Computed values

HSE06@PBE gives orthorhombic BiSbSe₂I₂ in Pmn2₁ (under biaxial strain of -2.25% in the (010) plane) a calculated band gap of 1.96 eV.
PBE gives HfNbO4 in I41/amd (+1.5% biaxial strain in the (100) plane) a calculated band gap of 0.00 eV.
LDA gives orthorhombic ordered Hf₀.₂₅Zr₀.₇₅S₂ in Cmmm a calculated band gap of 0.00 eV.
LDA gives monoclinic Zn₃Cd₂MgO₆ in Cm a calculated band gap of 0.37 eV.